| formula | space group | system | theory | remark | result |
|---|---|---|---|---|---|
| HfTaS2Te2 | - | two-dimensional (2D) nanosheet, +1% biaxial strain in its plane | DFT-r2SCAN | - | vacuum work function 4.69 eV |
| yttrium gallium aluminum nitride YGaAl2N4 | P-42m, tetragonal | +1% uniaxial strain along [001] | HSE06@PBE | - | calculated Eg 3.03 eV |
| HfSi3C2Ge2 | P3m1, trigonal | at 12 GPa | DFT-PBEsol | - | D(E) averaged from about 0.2 eV below to about 0.2 eV above EF 0.416 states/eV per atom |
| cobalt gold silicide CoAu6Si | P4/mmm, tetragonal | - | DFT-PBEsol | - | magnetic moment per atom 0.00 μB/atom |
| CaCO3 | Pnma, orthorhombic | -0.8% biaxial strain in the (001) plane | HSE06@PBE | - | calculated Eg^dir 6.989 eV |
| TiNbSe4 | P-4m2 | - | DFT-PBE | doubtful | magnetic moment per atom 0.17 μB/atom |
| V2Re3CoGa2 | R3m | - | MACE-MPA-0 (machine-learned potential) | without LO-TO splitting | highest optical phonon frequency at Γ 242 1/cm |
| Ti4IrAu3 | P4/mmm | - | WC | - | D(E) averaged from about 0.2 eV below to about 0.2 eV above EF 1.417 states/eV per atom |
| HfSi2O6 | C222, orthorhombic | - | DFT-PBEsol | - | V/N 16.9 Å³ per atom |
| Co2Ru2GeSi3 | Pm | - | DFT-PBEsol | - | V/N 12.7 Å³ per atom |
| SmSbTe | P4/nmm, tetragonal | +2.25% shear strain between [110] and [001] | WC | - | magnetic moment per atom 1.78 μB/atom |
| AgPb intermetallic | Pm-3m, cubic | - | DFT-PBEsol | - | K0 67 GPa |
| L12 AuAg3 | - | - | DFT-PBEsol | - | V/N 16.7 Å³ per atom |
| GeMgO2 | P21/m, monoclinic | - | PBE+D3(BJ) | - | aggregate shear-wave velocity VS 2.620 km s⁻¹; elastic Debye temperature θD 364.4 K |
| Zr4CN3 | Pmmm, orthorhombic | - | r2SCAN+rVV10 | - | calculated Eg 0.00 eV |
| silver palladium germanide AgPd2Ge | Fm-3m, cubic | - | DFT-r2SCAN | doubtful: it includes the strain energy of another functional's geometry | formation energy per atom -0.21 eV per atom |